compound  system  method  remark  result
Ru at the coincidence interface of Ir(111) with bcc Ta(110)  one solute atom per 0.77 nm², matched at 6:5 surface cells, rotated by 19.5°, Ta strained by 0.8% and -1.3%  PBEsol  not checked against measurements; an idealized interface, with no sites tried inside the Ta  solute binding energy at the most stable site relative to a substitutional site in bulk Ir, negative if bound 0.03 eV
Mg at the Ir(111)‖3C-SiC(111) coincidence interface, SiC being Si-terminated  substitution at the most open Ir site, coverage one solute per 0.77 nm², 4 and 3 surface cells matched, relative rotation 30°, SiC strained 1.9% and 1.9%  r²SCAN  not checked against measurements; an idealized interface, with no sites tried inside the SiC  energy change on moving the solute from a substitutional site in bulk Ir to the segregation site -0.62 eV
Sn at the Σ5 (310)[001] symmetric tilt grain boundary in fcc Ir  substituting for Ir 1.8 Å from the boundary plane, one solute atom per 0.94 nm²  r²SCAN  this method missed its lab check  energy change on moving the solute from a substitutional site in bulk Ir to the segregation site -0.51 eV
Ru-segregated Ir(111)/TiN(001) coincidence interface  one impurity atom per 1.02 nm², near-coincidence match of 16:11 surface cells, in-plane rotation 4.3°, misfit accommodated by straining TiN 3.6% and 0.3%  RPBE  not checked against measurements; an idealized interface, with no sites tried inside the TiN  solute binding energy at the most stable site relative to a substitutional site in bulk Ir, negative if bound 0.00 eV
interfacial Cu in the Ir(111)/N-TaN(0001) coincidence interface (N-terminated TaN, WC structure type)  one impurity atom per 1.02 nm², near-coincidence match of 16:13 surface cells, in-plane rotation 13.9°, misfit accommodated by straining TaN 2.7% and 2.7%  PBEsol  not checked against measurements; an idealized interface, with no sites tried inside the TaN  solute binding energy at the most stable site relative to a substitutional site in bulk Ir, negative if bound -1.09 eV
Ti at the coincidence interface of Ir(111) with Ti(0001)  substitutional solute on the most compressed Ir site, one solute atom per 1.02 nm² of interface, 16:13 surface-cell coincidence, in-plane rotation of 13.9°, in-plane strains of 2.7% and 2.7% in Ti  r²SCAN  not checked against measurements; an idealized interface, with no sites tried inside the Ti; the interface's composition is only metastable  energy change on moving the solute from a substitutional site in bulk Ir to the segregation site 0.27 eV